optB88-vdW//rev-vdW-DF2 run on Mo(CH3C(CH2)(CH3)N) adsorbed on Mo(321) (remark: the same calculation in rev-vdW-DF2 missed its lab check) finished: formation energy (against Mo(s), CH4(g), NH3(g) and H2(g)) = 1.55 eV
r2SCAN+rVV10 run on W (110) surface, no adsorbates, etch step CCl4(g) → CCl (on 3 W) + 3 Cl (each on 3 W) (CCl4 breaking its C-Cl bond), 1.13 nm² cell (remark: not checked against measurements; no saddle was found) finished: activation barrier (from the start of the path) = 0.00 eV
transition-state theory on r2SCAN-D4//PBE0-D3(BJ) run on gas-phase reaction Ge(OiPr)4 + H2O → Ge(OH)(OiPr)3 + iPrOH (remark: not checked against measurements; the barrier from the reactants' complex may be much higher) finished: log10 of the rate per molecule in s⁻¹ under 100 Pa of the co-reactant (200 °C) = -3.1, log10 of the rate per molecule in s⁻¹ under 100 Pa of the co-reactant (300 °C) = -2.3, log10 of the rate per molecule in s⁻¹ under 100 Pa of the co-reactant (400 °C) = -1.7
r2SCAN+rVV10 run on H/Si(111) surface, H-covered everywhere but the reaction site, reaction GeH4(g) → GeH3* + H* (dissociative adsorption) at two neighbouring top atoms (bare Si and bare Si), 1.15 nm² cell (remark: this method missed its lab check on barriers) finished: activation barrier (from the adsorbed state) = 0.09 eV, transition-state energy (relative to the separated reactants) = -0.07 eV, reverse barrier = 2.56 eV